Computed values

gaseous NHSiMe3, name: trimethylsilylaminyl radical by binary-encounter-Bethe (BEB) theory on G0W0 levels//ωB97X-D3(BJ) (remark: not checked against measurements) -> electron-impact ionization rate constant (Maxwellian EEDF, Te = 2 eV) 2.7e-16 m³/s, electron-impact ionization rate constant (Maxwellian EEDF, Te = 3 eV) 2.6e-15 m³/s, electron-impact ionization rate constant (Maxwellian EEDF, Te = 5 eV) 1.9e-14 m³/s, electron-impact ionization rate constant (Maxwellian EEDF, Te = 10 eV) 1e-13 m³/s
gaseous BOCl, name: chlorooxoboron by binary-encounter-Bethe (BEB) theory on G0W0 levels//ωB97X-D3(BJ) (remark: not checked against measurements) -> electron-impact ionization rate constant (Maxwellian EEDF, Te = 2 eV) 4.3e-17 m³/s, electron-impact ionization rate constant (Maxwellian EEDF, Te = 3 eV) 5.7e-16 m³/s, electron-impact ionization rate constant (Maxwellian EEDF, Te = 5 eV) 5.2e-15 m³/s, electron-impact ionization rate constant (Maxwellian EEDF, Te = 10 eV) 3.4e-14 m³/s
gaseous CF2I, name: difluoroiodomethyl radical by binary-encounter-Bethe (BEB) theory on G0W0 levels//ωB97X-D3(BJ) (remark: not checked against measurements) -> electron-impact ionization rate constant (Maxwellian EEDF, Te = 2 eV) 2.5e-16 m³/s, electron-impact ionization rate constant (Maxwellian EEDF, Te = 3 eV) 2e-15 m³/s, electron-impact ionization rate constant (Maxwellian EEDF, Te = 5 eV) 1.2e-14 m³/s, electron-impact ionization rate constant (Maxwellian EEDF, Te = 10 eV) 6.1e-14 m³/s
gaseous Ti(MeCp)F3, name: trifluoro(methylcyclopentadienyl)titanium by binary-encounter-Bethe (BEB) theory on G0W0 levels//ωB97X-D3(BJ) (remark: not checked against measurements) -> electron-impact ionization rate constant (Maxwellian EEDF, Te = 2 eV) 3.1e-16 m³/s, electron-impact ionization rate constant (Maxwellian EEDF, Te = 3 eV) 2.8e-15 m³/s, electron-impact ionization rate constant (Maxwellian EEDF, Te = 5 eV) 2e-14 m³/s, electron-impact ionization rate constant (Maxwellian EEDF, Te = 10 eV) 1.2e-13 m³/s
gaseous Ti(GeH3)(NMe2)3, name: tris(dimethylamido)(germyl)titanium by binary-encounter-Bethe (BEB) theory on Hartree-Fock orbitals with an ωB97M-V threshold (remark: not checked against measurements) -> electron-impact ionization rate constant (Maxwellian EEDF, Te = 2 eV) 1.1e-15 m³/s, electron-impact ionization rate constant (Maxwellian EEDF, Te = 3 eV) 7.5e-15 m³/s, electron-impact ionization rate constant (Maxwellian EEDF, Te = 5 eV) 4.4e-14 m³/s, electron-impact ionization rate constant (Maxwellian EEDF, Te = 10 eV) 2.2e-13 m³/s
gaseous SnF4(NCMe), name: (acetonitrile)tetrafluorotin by binary-encounter-Bethe (BEB) theory on G0W0 levels//ωB97X-D3(BJ) (remark: not checked against measurements) -> electron-impact ionization rate constant (Maxwellian EEDF, Te = 2 eV) 5.3e-17 m³/s, electron-impact ionization rate constant (Maxwellian EEDF, Te = 3 eV) 8.3e-16 m³/s, electron-impact ionization rate constant (Maxwellian EEDF, Te = 5 eV) 8.8e-15 m³/s, electron-impact ionization rate constant (Maxwellian EEDF, Te = 10 eV) 6.5e-14 m³/s
gaseous Ni(OAc)2, name: bis(acetato)nickel by binary-encounter-Bethe (BEB) theory on Hartree-Fock orbitals with an ωB97M-V threshold (remark: not checked against measurements; a ground state's spin is unsure) -> electron-impact ionization rate constant (Maxwellian EEDF, Te = 2 eV) 1.1e-16 m³/s, electron-impact ionization rate constant (Maxwellian EEDF, Te = 3 eV) 1.3e-15 m³/s, electron-impact ionization rate constant (Maxwellian EEDF, Te = 5 eV) 1.2e-14 m³/s
gaseous AsF5, name: arsenic pentafluoride by binary-encounter-Bethe (BEB) theory on G0W0 levels//ωB97X-D3(BJ) (remark: not checked against measurements) -> electron-impact ionization rate constant (Maxwellian EEDF, Te = 2 eV) 1.1e-17 m³/s, electron-impact ionization rate constant (Maxwellian EEDF, Te = 3 eV) 2.3e-16 m³/s, electron-impact ionization rate constant (Maxwellian EEDF, Te = 5 eV) 3.3e-15 m³/s, electron-impact ionization rate constant (Maxwellian EEDF, Te = 10 eV) 3e-14 m³/s
gaseous PdCp(OH), name: (cyclopentadienyl)(hydroxo)palladium by binary-encounter-Bethe (BEB) theory on G0W0 levels//ωB97X-D3(BJ) (remark: not checked against measurements; a ground state's spin is unsure) -> electron-impact ionization rate constant (Maxwellian EEDF, Te = 2 eV) 8.7e-16 m³/s, electron-impact ionization rate constant (Maxwellian EEDF, Te = 3 eV) 5.7e-15 m³/s, electron-impact ionization rate constant (Maxwellian EEDF, Te = 5 eV) 3.2e-14 m³/s, electron-impact ionization rate constant (Maxwellian EEDF, Te = 10 eV) 1.5e-13 m³/s
gaseous MoCl(CO)4, name: tetracarbonylchloromolybdenum by binary-encounter-Bethe (BEB) theory on G0W0 levels//ωB97X-D3(BJ) (remark: not checked against measurements) -> electron-impact ionization rate constant (Maxwellian EEDF, Te = 2 eV) 7.3e-16 m³/s, electron-impact ionization rate constant (Maxwellian EEDF, Te = 3 eV) 4.9e-15 m³/s, electron-impact ionization rate constant (Maxwellian EEDF, Te = 5 eV) 2.8e-14 m³/s, electron-impact ionization rate constant (Maxwellian EEDF, Te = 10 eV) 1.4e-13 m³/s
gaseous Rh(acac)(CO), name: (acetylacetonato)(carbonyl)rhodium by binary-encounter-Bethe (BEB) theory on G0W0 levels//ωB97X-D3(BJ) (remark: not checked against measurements) -> electron-impact ionization rate constant (Maxwellian EEDF, Te = 2 eV) 1.2e-15 m³/s, electron-impact ionization rate constant (Maxwellian EEDF, Te = 3 eV) 7.4e-15 m³/s, electron-impact ionization rate constant (Maxwellian EEDF, Te = 5 eV) 4e-14 m³/s, electron-impact ionization rate constant (Maxwellian EEDF, Te = 10 eV) 1.9e-13 m³/s
gaseous MgCp(NHMe), name: (cyclopentadienyl)(methylamido)magnesium by binary-encounter-Bethe (BEB) theory on G0W0 levels//ωB97X-D3(BJ) (remark: not checked against measurements) -> electron-impact ionization rate constant (Maxwellian EEDF, Te = 2 eV) 1.1e-15 m³/s, electron-impact ionization rate constant (Maxwellian EEDF, Te = 3 eV) 6.6e-15 m³/s, electron-impact ionization rate constant (Maxwellian EEDF, Te = 5 eV) 3.5e-14 m³/s, electron-impact ionization rate constant (Maxwellian EEDF, Te = 10 eV) 1.6e-13 m³/s
gaseous HfF4(AsH3), name: (arsine)tetrafluorohafnium by binary-encounter-Bethe (BEB) theory on G0W0 levels//ωB97X-D3(BJ) (remark: not checked against measurements) -> electron-impact ionization rate constant (Maxwellian EEDF, Te = 2 eV) 8.6e-17 m³/s, electron-impact ionization rate constant (Maxwellian EEDF, Te = 3 eV) 1.1e-15 m³/s, electron-impact ionization rate constant (Maxwellian EEDF, Te = 5 eV) 1e-14 m³/s, electron-impact ionization rate constant (Maxwellian EEDF, Te = 10 eV) 6.7e-14 m³/s
gaseous Al(vinyl), name: vinylaluminium by binary-encounter-Bethe (BEB) theory on G0W0 levels//ωB97X-D3(BJ) (remark: not checked against measurements) -> electron-impact ionization rate constant (Maxwellian EEDF, Te = 2 eV) 7.6e-16 m³/s, electron-impact ionization rate constant (Maxwellian EEDF, Te = 3 eV) 4.3e-15 m³/s, electron-impact ionization rate constant (Maxwellian EEDF, Te = 5 eV) 2.1e-14 m³/s, electron-impact ionization rate constant (Maxwellian EEDF, Te = 10 eV) 8.4e-14 m³/s
gaseous ZrCl3(OSiMe3), name: trichloro(trimethylsiloxo)zirconium by binary-encounter-Bethe (BEB) theory on G0W0 levels//ωB97X-D3(BJ) (remark: not checked against measurements) -> electron-impact ionization rate constant (Maxwellian EEDF, Te = 2 eV) 4.4e-16 m³/s, electron-impact ionization rate constant (Maxwellian EEDF, Te = 3 eV) 4.6e-15 m³/s, electron-impact ionization rate constant (Maxwellian EEDF, Te = 5 eV) 3.5e-14 m³/s, electron-impact ionization rate constant (Maxwellian EEDF, Te = 10 eV) 1.9e-13 m³/s
gaseous Y(NH2)(OEt)2, name: amidodiethoxoyttrium by binary-encounter-Bethe (BEB) theory on Hartree-Fock orbitals with an ωB97M-V threshold (remark: not checked against measurements) -> electron-impact ionization rate constant (Maxwellian EEDF, Te = 2 eV) 4.9e-16 m³/s, electron-impact ionization rate constant (Maxwellian EEDF, Te = 3 eV) 3.8e-15 m³/s, electron-impact ionization rate constant (Maxwellian EEDF, Te = 5 eV) 2.5e-14 m³/s, electron-impact ionization rate constant (Maxwellian EEDF, Te = 10 eV) 1.3e-13 m³/s
gaseous Nb(OH)3, name: trihydroxoniobium by binary-encounter-Bethe (BEB) theory on G0W0 levels//ωB97X-D3(BJ) (remark: not checked against measurements; a ground state's spin is unsure) -> electron-impact ionization rate constant (Maxwellian EEDF, Te = 2 eV) 1.8e-15 m³/s, electron-impact ionization rate constant (Maxwellian EEDF, Te = 3 eV) 7.2e-15 m³/s, electron-impact ionization rate constant (Maxwellian EEDF, Te = 5 eV) 2.8e-14 m³/s, electron-impact ionization rate constant (Maxwellian EEDF, Te = 10 eV) 1.1e-13 m³/s
gaseous V(NHMe)4, name: tetrakis(methylamido)vanadium by binary-encounter-Bethe (BEB) theory on G0W0 levels//ωB97X-D3(BJ) (remark: not checked against measurements) -> electron-impact ionization rate constant (Maxwellian EEDF, Te = 2 eV) 1.3e-15 m³/s, electron-impact ionization rate constant (Maxwellian EEDF, Te = 3 eV) 8.2e-15 m³/s, electron-impact ionization rate constant (Maxwellian EEDF, Te = 5 eV) 4.5e-14 m³/s, electron-impact ionization rate constant (Maxwellian EEDF, Te = 10 eV) 2.1e-13 m³/s
gaseous Ti(OiPr), name: isopropoxotitanium by binary-encounter-Bethe (BEB) theory on G0W0 levels//ωB97X-D3(BJ) (remark: not checked against measurements; a ground state's spin is unsure) -> electron-impact ionization rate constant (Maxwellian EEDF, Te = 2 eV) 1.7e-15 m³/s, electron-impact ionization rate constant (Maxwellian EEDF, Te = 3 eV) 7.7e-15 m³/s, electron-impact ionization rate constant (Maxwellian EEDF, Te = 5 eV) 3.3e-14 m³/s, electron-impact ionization rate constant (Maxwellian EEDF, Te = 10 eV) 1.3e-13 m³/s
gaseous Rh(acac)(C4H6), name: (acetylacetonato)(butadiene)rhodium by binary-encounter-Bethe (BEB) theory on G0W0 levels//ωB97X-D3(BJ) (remark: not checked against measurements) -> electron-impact ionization rate constant (Maxwellian EEDF, Te = 2 eV) 1.6e-15 m³/s, electron-impact ionization rate constant (Maxwellian EEDF, Te = 3 eV) 1e-14 m³/s, electron-impact ionization rate constant (Maxwellian EEDF, Te = 5 eV) 5.4e-14 m³/s, electron-impact ionization rate constant (Maxwellian EEDF, Te = 10 eV) 2.5e-13 m³/s
gaseous TaF2Cl3, name: trichlorodifluorotantalum by binary-encounter-Bethe (BEB) theory on Hartree-Fock orbitals with an ωB97M-V threshold (remark: not checked against measurements) -> electron-impact ionization rate constant (Maxwellian EEDF, Te = 2 eV) 1e-16 m³/s
gaseous [CuH]2, name: copper monohydride dimer by binary-encounter-Bethe (BEB) theory on G0W0 levels//ωB97X-D3(BJ) (remark: not checked against measurements) -> electron-impact ionization rate constant (Maxwellian EEDF, Te = 2 eV) 4.6e-16 m³/s, electron-impact ionization rate constant (Maxwellian EEDF, Te = 3 eV) 2.9e-15 m³/s, electron-impact ionization rate constant (Maxwellian EEDF, Te = 5 eV) 1.5e-14 m³/s, electron-impact ionization rate constant (Maxwellian EEDF, Te = 10 eV) 6.4e-14 m³/s
gaseous MgH(vinyl), name: hydrido(vinyl)magnesium by binary-encounter-Bethe (BEB) theory on G0W0 levels//ωB97X-D3(BJ) (remark: not checked against measurements) -> electron-impact ionization rate constant (Maxwellian EEDF, Te = 2 eV) 4.3e-16 m³/s, electron-impact ionization rate constant (Maxwellian EEDF, Te = 3 eV) 3.1e-15 m³/s, electron-impact ionization rate constant (Maxwellian EEDF, Te = 5 eV) 1.8e-14 m³/s, electron-impact ionization rate constant (Maxwellian EEDF, Te = 10 eV) 7.8e-14 m³/s
gaseous Ti(OMe), name: methoxotitanium by binary-encounter-Bethe (BEB) theory on G0W0 levels//ωB97X-D3(BJ) (remark: not checked against measurements; a ground state's spin is unsure) -> electron-impact ionization rate constant (Maxwellian EEDF, Te = 2 eV) 1.6e-15 m³/s, electron-impact ionization rate constant (Maxwellian EEDF, Te = 3 eV) 6.9e-15 m³/s, electron-impact ionization rate constant (Maxwellian EEDF, Te = 5 eV) 2.7e-14 m³/s, electron-impact ionization rate constant (Maxwellian EEDF, Te = 10 eV) 9.6e-14 m³/s